DFT results

Within r2SCAN meta-GGA, Fe substituting for Pt in Rb2PtTe2 [C2/m] (1 in 7) (remark: doubtful: the run may have ended in a false, metastable or unconverged electronic or spin state) is found to have an avg. dopant–NN distance (4 neighbors) of 2.619 Å and a change in cell volume per atom of -0.012 %.